| crystal | method | remark | result |
|---|---|---|---|
| amorphous Si78Ge16Al6 oxide | r²SCAN with HSE06's shift | a learned potential made the glass | theoretical Tauc gap 6.10 eV; index of refraction at 633 nm 1.499 |
| melt-quenched amorphous GeSeS (atomic ratio Ge:Se:S = 49:15:36) | r²SCAN with HSE06's shift | a learned potential made the glass; this method failed a lab check: Tauc gap, between like materials | theoretical Tauc gap 0.916 eV |
| melt-quenched amorphous Zr19Ta10Sc3.2O67.8 | r²SCAN+rVV10 | a learned potential made the glass | gravimetric density 6.189 g/cm³; E-modulus 115 GPa; cation coordination number (mean) 6.21; average bond distance 2.080 Å; ΔE_form -3.45 eV atom⁻¹ |
| melt-quenched amorphous Ta19.3Si6.9Hf3.9O69.9 | r²SCAN with HSE06's shift | a learned potential made the glass | theoretical Tauc gap 4.88 eV; index of refraction at 633 nm 1.964 |
| amorphous Si95Ge5 oxide | r²SCAN with HSE06's shift | a learned potential made the glass | theoretical Tauc gap 7.33 eV; index of refraction at 633 nm 1.448 |
| melt-quenched amorphous Al19.6Si14.8La2.6O63 | HSE | a learned potential made the glass | theoretical Eg including tail states 5.40 eV |
| melt-quenched amorphous La36.1Sr4.9O59 | r²SCAN with HSE06's shift | a learned potential made the glass | theoretical Tauc gap 4.72 eV; index of refraction at 633 nm 2.030 |
| melt-quenched amorphous Pb14.6Al13.8Hf12.1O59.5 | r²SCAN | a learned potential made the glass | static relative permittivity 16.9 |
| amorphous Si81Ba19 oxynitride with 77% N | r²SCAN | a learned potential made the glass | static relative permittivity 9.79 |
| melt-quenched amorphous Zr14.8Hf10Ta7.4O67.9 | r²SCAN | a learned potential made the glass | static relative permittivity 21.1 |
| melt-quenched amorphous GeTe (atomic ratio Ge:Te = 15:85) | a learned potential | - | specific mass 5.490 g/cm³; atomic number density ρ0 27.70 atoms/nm³; average coordination number 2.553 |
| melt-quenched amorphous Si20.2Mg14.4Al4.3O61.2 | r²SCAN | a learned potential made the glass | static relative permittivity 6.38 |
| melt-quenched amorphous Si39.3O24.9N35.8 | r²SCAN+rVV10 | a learned potential made the glass | gravimetric density 2.794 g/cm³; E-modulus 174 GPa; cation coordination number (mean) 4.00; average bond distance 1.704 Å; ΔE_form -1.70 eV atom⁻¹ |
| melt-quenched amorphous Y32.5Zr4.4Mg2.8O60.3 | r²SCAN+rVV10 | a learned potential made the glass | gravimetric density 5.026 g/cm³; E-modulus 105 GPa; cation coordination number (mean) 6.08; average bond distance 2.254 Å; ΔE_form -3.73 eV atom⁻¹ |
| melt-quenched amorphous Si15.2B10.4Y5.9Al5.5O63 | r²SCAN with HSE06's shift | a learned potential made the glass | theoretical Tauc gap 6.80 eV; index of refraction at 633 nm 1.605 |
| amorphous Hf33Y25Si24Zr18 oxynitride with 49% N | r²SCAN with HSE06's shift | a learned potential made the glass | theoretical Tauc gap 3.55 eV; index of refraction at 633 nm 2.285 |
| a-CoTaB (atomic ratio Co:Ta:B = 71:5:24) | r²SCAN | a learned potential made the glass | gravimetric density 9.040 g/cm³; average coordination number 12.1; average bond distance 2.407 Å; ΔE_form -0.0154 eV atom⁻¹ |
| amorphous Ge26Si23Te51 | r²SCAN with HSE06's shift | a learned potential made the glass | index of refraction at 1550 nm 3.971 |
| melt-quenched amorphous Hf20.8Zr15.1O48.7N15.4 | r²SCAN | a learned potential made the glass | static relative permittivity 25.4 |
| melt-quenched amorphous Ga26.6Zr7.3In4.6O61.5 | r²SCAN with HSE06's shift | a learned potential made the glass | index of refraction at 633 nm 1.979 |
| amorphous Sn69Zn31 oxide | r²SCAN with HSE06's shift | a learned potential made the glass | theoretical Tauc gap 2.25 eV; index of refraction at 633 nm 2.065 |
| melt-quenched amorphous Zn21.1In10.3Sn6Ga5.6O57 | r²SCAN+rVV10 | a learned potential made the glass | gravimetric density 6.045 g/cm³; E-modulus 109 GPa; cation coordination number (mean) 4.82; average bond distance 2.038 Å; ΔE_form -1.71 eV atom⁻¹ |
| melt-quenched amorphous Hf17.8Zr11.3Y5.1O65.8 | r²SCAN with HSE06's shift | a learned potential made the glass | theoretical Tauc gap 5.23 eV; index of refraction at 633 nm 2.098 |
| amorphous Ge40Ga16Te31S13 | r²SCAN with HSE06's shift | a learned potential made the glass; this method failed a lab check: Tauc gap, between like materials | theoretical Tauc gap 0.571 eV |